{"compound": "Fe4Ir", "space_group": "I4/m", "system": "(310) surface", "method": "r2SCAN", "surface energy per unit area [J m-2]": 2.54}
{"compound": "Fe3Ir5B2", "space_group": "P4/mbm", "system": "(210) surface", "method": "r2SCAN", "surface energy per unit area [J m-2]": 2.23}
{"compound": "HgCdGeSiP4", "space_group": "I-4", "system": "(110) surface", "method": "r2SCAN+rVV10", "surface energy per unit area [J m-2]": 0.86}
{"compound": "MnCo3", "space_group": "Fm-3m", "system": "(331) surface", "method": "r2SCAN", "surface energy per unit area [J m-2]": 2.44}
{"compound": "Hf5NbC6", "space_group": "C2/m", "system": "(10-1) surface", "method": "r2SCAN", "surface energy per unit area [J m-2]": 1.77}
{"compound": "Hf5MnSb3", "space_group": "P63/mcm", "system": "(0001) surface", "method": "r2SCAN", "surface energy per unit area [J m-2]": 1.27}
{"compound": "Al2SiSe", "space_group": "I-42d", "system": "(103) surface", "method": "r2SCAN", "surface energy per unit area [J m-2]": 0.89}
{"compound": "Ba(O2)F", "space_group": "Cmme", "system": "(111) surface", "method": "r2SCAN", "remark": "perhaps lowered by a distortion", "surface energy per unit area [J m-2]": 0.33}
{"compound": "lithium metaantimonate", "space_group": "Pnna", "system": "(101) surface", "method": "r2SCAN", "surface energy per unit area [J m-2]": 1.36}
{"compound": "AgPb3Se3Br", "space_group": "Pm-3m", "system": "(100) surface", "method": "r2SCAN+rVV10", "surface energy per unit area [J m-2]": 0.27}
{"compound": "Ni2FeRuO6", "space_group": "R3", "system": "(01-12) surface", "method": "r2SCAN+U", "remark": "may be polar", "surface energy per unit area [J m-2]": 1.44}
{"compound": "ordered ZnSn0.5Ge0.5P2", "space_group": "I-4", "system": "(121) surface", "method": "r2SCAN", "surface energy per unit area [J m-2]": 0.89}
{"compound": "CuVO3", "space_group": "R3c", "system": "(01-15) surface", "method": "r2SCAN", "remark": "may be polar", "surface energy per unit area [J m-2]": 0.60}
{"compound": "MoMn4Fe3", "space_group": "Fmmm", "system": "(010) surface", "method": "r2SCAN", "surface energy per unit area [J m-2]": 2.14}
{"compound": "ZnIn2As2Te", "space_group": "Cc", "system": "(101) surface", "method": "r2SCAN", "surface energy per unit area [J m-2]": 0.50}
{"compound": "ordered V3In0.5Ga0.5", "space_group": "P4/mmm", "system": "(211) surface", "method": "r2SCAN", "surface energy per unit area [J m-2]": 2.37}
{"compound": "CdCr2SeS3", "space_group": "Imm2", "system": "(211) surface", "method": "r2SCAN", "remark": "may be polar", "surface energy per unit area [J m-2]": 0.82}
{"compound": "MnCoGa", "space_group": "P-3m1", "system": "(01-12) surface", "method": "r2SCAN", "surface energy per unit area [J m-2]": 1.59}
{"compound": "MoMnFe", "space_group": "P4122", "system": "(100) surface", "method": "r2SCAN", "surface energy per unit area [J m-2]": 2.39}
{"compound": "CaPd4Si2", "space_group": "P42/mnm", "system": "(110) surface", "method": "r2SCAN", "surface energy per unit area [J m-2]": 1.42}
{"compound": "corundum-type dirhodium trioxide", "system": "(10-14) surface", "method": "r2SCAN", "surface energy per unit area [J m-2]": 1.94}
{"compound": "MnRu3", "space_group": "P63/mmc", "system": "(10-10) surface", "method": "r2SCAN", "surface energy per unit area [J m-2]": 2.69}
{"compound": "ScIr6Sn", "space_group": "Fm-3m", "system": "(111) surface", "method": "r2SCAN", "surface energy per unit area [J m-2]": 1.94}
{"compound": "Mn3ReO8", "space_group": "P-3m1", "system": "(0001) surface", "method": "r2SCAN", "surface energy per unit area [J m-2]": 0.83}
{"compound": "Fe6SiP2", "space_group": "P-6", "system": "(20-21) surface", "method": "r2SCAN", "surface energy per unit area [J m-2]": 1.50}
{"compound": "Ag2TaSbO6", "space_group": "C2/m", "system": "(110) surface", "method": "r2SCAN", "surface energy per unit area [J m-2]": 0.79}
{"compound": "Fe7Al", "space_group": "C2/m", "system": "(010) surface", "method": "r2SCAN", "surface energy per unit area [J m-2]": 2.43}
{"compound": "LiAgF4", "space_group": "C2/c", "system": "(010) surface", "method": "r2SCAN", "surface energy per unit area [J m-2]": 0.23}
{"compound": "MgAlVO4", "space_group": "Imma", "system": "(121) surface", "method": "r2SCAN", "surface energy per unit area [J m-2]": 1.70}
{"compound": "Zr5Pb3O", "space_group": "P63/mcm", "system": "(10-11) surface", "method": "r2SCAN", "surface energy per unit area [J m-2]": 1.27}
{"compound": "LiLa4ScTiO10", "space_group": "P21", "system": "(11-4) surface", "method": "r2SCAN", "surface energy per unit area [J m-2]": 1.08}
{"compound": "Fe2GeO5", "space_group": "P2/m", "system": "(001) surface", "method": "r2SCAN", "remark": "may be polar", "surface energy per unit area [J m-2]": 0.97}